When a V_N–F complex near the Si3N4/polar GaN interface (a-Si3N4/GaN(0001) Ga-face, interface 1, 3.4 Å into the a-Si3N4) is calculated with r²SCAN (remark: one site in one model; not checked against measurements), the F dissociation energy to an interstitial site 4.7 Å into a-Si3N4, EF at the GaN VBM (positive if bound) is 4.39 eV, the F dissociation energy to an interstitial site 4.7 Å into a-Si3N4, midgap EF of GaN (positive if bound) is 2.02 eV and the F binding energy (positive if bound) relative to interstitial F 4.7 Å into amorphous Si3N4, Fermi level at the CBM of GaN is 1.16 eV.